Computed values

LaYSc2Sb2 (space group Imma, orthorhombic) by rSCAN (remark: doubtful: it includes the strain energy of another functional's geometry) → energy of mixing ΔE_mix (reference states: YScSb and LaScSb, both in space group P4/nmm) 17.75 meV per atom